Simulation summary

[r2SCAN] monoclinic HfO₂ (P2₁/c, no. 14), Cᵢ, net spin 1 μB at charge +3 and 0 μB at charge +2, in a metastable form at charge +2 (remark: one charge is never the lowest (negative U); such values missed their lab check): reorganisation energy λ for q = +3, starting at the q = +2 equilibrium geometry = 1.76 eV, S (q = +3, from the q = +2 geometry) = 45, effective vibrational energy ħΩ of the charge +3 state along the +3/+2 configuration coordinate = 36 meV, reorganisation energy λ for q = +2, starting at the q = +3 equilibrium geometry = 1.77 eV, S (q = +2, from the q = +3 geometry) = 42, effective vibrational energy ħΩ of the charge +2 state along the +3/+2 configuration coordinate = 39 meV